DFT results

With r2SCAN, we obtain for Ca2PtZn4Ga3 (space group P-4m2) an interband ε2 (0.5 eV) of 80, an interband ε2 (0.75 eV) of 58, an interband ε2 (1 eV) of 37, an interband ε2 (1.25 eV) of 25, an interband ε2 (1.5 eV) of 21 and an interband ε2 (2 eV) of 16. Calculations on monoclinic sodium copper sulfide (Na$_{2}$Cu$_{2}$S$_{3}$) (space group C2/m) with r2SCAN yield an interband ε2 (0.5 eV) of 14, an interband ε2 (0.75 eV) of 5.9, an interband ε2 (1 eV) of 2.7, an interband ε2 (1.25 eV) of 1.6, an interband ε2 (1.5 eV) of 1.3 and an interband ε2 (2 eV) of 3.2.